DFT results

- intermetallic WCo3Ni2 (P-62m): r²SCAN compression modulus 249 GPa
- Mg2TiO3 (R3m): r²SCAN compression modulus 193 GPa
- Pd2IrTe3 (Pnma): r²SCAN compression modulus 114 GPa
- intermetallic HoRhBi (P-62m): r²SCAN compression modulus 109 GPa
- CuGeAsTe (P-3m1): r2SCAN+rVV10 compression modulus 45 GPa
- Y2Tc2O7 (Fd-3m): r²SCAN compression modulus 202 GPa
- LaAl4 (I4/mmm): r²SCAN compression modulus 73 GPa
- YNbN2 (P63/mmc): r²SCAN compression modulus 247 GPa
- Ta3Au2C2 (R-3m): r²SCAN compression modulus 229 GPa
- barium ruthenium oxide Ba7Ru8O32 (P1): r²SCAN compression modulus 39 GPa
- intermetallic CaSc8Pt10 (I4/m): r²SCAN compression modulus 117 GPa
- barium silver tantalum oxide Ba4AgTa3O12 (Im-3m): r²SCAN compression modulus 144 GPa
- Na2Mn13Ge3 (I4/mmm): r²SCAN compression modulus 56 GPa
- intermetallic MgAl3 (P63/mmc): r²SCAN compression modulus 72 GPa
- ScOF (scandium oxyfluoride) (P4/mmm): r2SCAN+rVV10 compression modulus 167 GPa
- B19 WIr (Pmma): r²SCAN compression modulus 359 GPa